cubic aluminium in #225, V(Al)[0], cell size N_atoms = 36 by GGA-PBEsol => avg. 1NN radial relaxation around the defect (+ outward, − inward) -0.055 Å, displacement d_max of the most displaced host atom 0.056 Å
CaAg4Bi2 in R-3m, neutral Ca-on-Bi antisite, 28-atom cell by GGA-PBE => avg. 1NN radial relaxation around the defect (+ outward, − inward) 0.071 Å, displacement d_max of the most displaced host atom 0.581 Å